compound  symmetry  theory  result
Hf2Rh  P-3m1  SevenNet-l3i5 (machine-learned potential)  shear modulus (Hill average) 12.42 GPa; Young's modulus (Hill average) 35.84 GPa; elastic constant C11 136.0 GPa; elastic constant C12 118.8 GPa; elastic constant C13 83.89 GPa; elastic constant C33 121.3 GPa
MgAl₂Se₄  No. 82  Hartree-Fock  shear modulus (Hill average) 24.37 GPa; Young's modulus (Hill average) 60.64 GPa; elastic constant C11 59.50 GPa; elastic constant C12 24.19 GPa; elastic constant C13 32.04 GPa